First-principles data

Crystal  Space group  Case  Functional  Result
MgAg2SiTe4  I-42m  -  PET-OMat-S+D3(BJ) (machine-learned potential)  lowest q = 0 optical phonon frequency ν_opt (minus sign if imaginary) 27.65 1/cm; Tr(κL)/3 at 300 K 0.604 W/m-K; 300 K lattice thermal conductivity (LTC) transverse to the c axis 0.686 W/m-K; c-axis lattice thermal conductivity at 300 K 0.441 W/m-K; mean phonon thermal conductivity κph at 300 K, excluding phonon-isotope scattering 0.611 W/m-K
Ba2ScO3  Immm  +1.5% uniaxial strain along [001], other dimensions held  HSE  lowest q = 0 optical phonon frequency ν_opt (minus sign if imaginary) 76.96 1/cm
TiNbVW  F-43m  +1.5% biaxial strain in the (001) plane, other dimensions held  GGA-PBEsol  lowest q = 0 optical phonon frequency ν_opt (minus sign if imaginary) 154.1 1/cm
B4PAsSb2  Amm2  -  vdW-DF3-opt2  lowest q = 0 optical phonon frequency ν_opt (minus sign if imaginary) 95.56 1/cm
Al4As3Sb  Pmm2, No. 25  P = 1.5 GPa  r²SCAN  lowest q = 0 optical phonon frequency ν_opt (minus sign if imaginary) 71.79 1/cm; Tr(κL)/3 at 300 K 52.41 W/m-K; mean phonon thermal conductivity κph at 300 K, excluding phonon-isotope scattering 53.19 W/m-K
NbPtAl2  P4/mmm, No. 123  -  optB88-vdW  lowest q = 0 optical phonon frequency ν_opt (minus sign if imaginary) 72.14 1/cm
K2SnF6  P-31m, No. 162  -  r2SCAN+D3(BJ)-ATM  lowest q = 0 optical phonon frequency ν_opt (minus sign if imaginary) -48.00 1/cm; mean high-frequency relative permittivity 1.913; static refractive index n(0) averaged over directions 1.383; signed birefringence (nε − nω) -0.006
Cu2SnTe3  Imm2, No. 44  -  r²SCAN  lowest q = 0 optical phonon frequency ν_opt (minus sign if imaginary) 47.74 1/cm
RbCuS  P63/mmc  -  GGA-PBEsol  lowest q = 0 optical phonon frequency ν_opt (minus sign if imaginary) 60.38 1/cm
cadmoselite (CdSe)  -  +2% (10-10) biaxial strain  HSE  lowest q = 0 optical phonon frequency ν_opt (minus sign if imaginary) 38.37 1/cm
In3Ga2As4Sb  R3m, No. 160  +2% (0001) biaxial strain  MACE-MPA-0 (machine-learned potential)  lowest q = 0 optical phonon frequency ν_opt (minus sign if imaginary) 29.69 1/cm
BaZnTe2O7  Ama2, No. 40  under biaxial strain of -3% in the (001) plane, other dimensions fixed  GGA-PBEsol  lowest q = 0 optical phonon frequency ν_opt (minus sign if imaginary) 36.66 1/cm
NiAgAl2  R3m, No. 160  -  r²SCAN  lowest q = 0 optical phonon frequency ν_opt (minus sign if imaginary) 75.53 1/cm
ScAsTe  P4/nmm, No. 129  -  HSE  lowest q = 0 optical phonon frequency ν_opt (minus sign if imaginary) -68.19 1/cm
ZnHgS2  Pmn21, No. 31  -1.5% (001) biaxial strain  GGA-PBEsol  lowest q = 0 optical phonon frequency ν_opt (minus sign if imaginary) 15.70 1/cm
gamma'-MoC  P63/mmc, No. 194  P = 4 GPa  PET-OMat-S (machine-learned potential)  lowest q = 0 optical phonon frequency ν_opt (minus sign if imaginary) 123.9 1/cm